r²SCAN gives an YAl<sub>2</sub>Ge<sub>2</sub>(0001) slab (P-3m1) a surface energy γ of 0.81 J m-2. r²SCAN+rVV10 predicts that the (311) surface of SrPt2 (Fd-3m) has a surface energy γ of 1.46 J m-2. r²SCAN predicts that a strontium orthogermanate(02-21) slab (P-3m1) has a surface energy γ of 0.82 J m-2. r²SCAN+rVV10 predicts that the (100) surface of SrYCuS3 (Pnma) has a surface energy γ of 0.90 J m-2. r²SCAN+rVV10 gives a magnesium indium sulfide(210) slab (P4<sub>1</sub>22) a surface energy γ of 0.72 J m-2. r²SCAN predicts that a Ga<sub>2</sub>GeO<sub>5</sub>(001) slab (I4<sub>1</sub>/amd) (remark: may be polar) has a surface energy γ of 2.52 J m-2. r²SCAN gives an Y<sub>5</sub>BeS<sub>4</sub>(310) slab (I4/m) a surface energy γ of 0.80 J m-2. r²SCAN+rVV10 gives a TiFePd<sub>6</sub>(112) slab (P4/mmm) a surface energy γ of 2.07 J m-2. r²SCAN gives the (001) surface of K2Cd3SnP4 (Cm) a surface energy γ of 0.38 J m-2. r²SCAN predicts that a Ni<sub>3</sub>Sb(001) slab (Pmmn) (no spin) has a surface energy γ of 1.13 J m-2. PBEsol predicts that a Dy<sub>5</sub>AuTl<sub>4</sub>(215) slab (P4/mmm) has a surface energy γ of 1.05 J m-2. r²SCAN+rVV10 gives a CuGeON(011) slab (Pmc2<sub>1</sub>) (remark: may be polar) a surface energy γ of 1.16 J m-2. r²SCAN gives the (001) surface of MgCdZn2S4 (I-4) a surface energy γ of 0.73 J m-2. r²SCAN+rVV10 predicts that a Hg<sub>3</sub>BeSe<sub>4</sub>(001) slab (I-42m) has a surface energy γ of 0.34 J m-2. r²SCAN gives an orthorhombic Y<sub>2</sub>TiO<sub>5</sub>(110) slab a surface energy γ of 1.07 J m-2. r²SCAN gives a Sr<sub>5</sub>Ge<sub>2</sub>N<sub>6</sub>(110) slab (C2/c) a surface energy γ of 0.86 J m-2. r²SCAN predicts that a Ga<sub>2</sub>BiP(110) slab (I-42d) has a surface energy γ of 0.56 J m-2. r²SCAN+rVV10 predicts that a zinc sulfide(10-11) slab (P6<sub>2</sub>22) (remark: perhaps lowered by a distortion) has a surface energy γ of 0.68 J m-2. r²SCAN gives the (01-12) surface of Mn2In2Ge (P-3m1) a surface energy γ of 0.81 J m-2. r²SCAN predicts that a manganese thiogallate(101) slab (I-4) (remark: may be polar) has a surface energy γ of 0.62 J m-2. r²SCAN gives the (105) surface of Sr5Rh14B10 (Fmmm) a surface energy γ of 1.72 J m-2. r²SCAN predicts that a chalcopyrite zinc tin antimonide(101) slab has a surface energy γ of 0.59 J m-2. r²SCAN gives the (101) surface of La2N2S (C2/c) a surface energy γ of 0.72 J m-2. r²SCAN predicts that the (10-10) surface of Tl3TaO4 (P63) has a surface energy γ of 0.14 J m-2.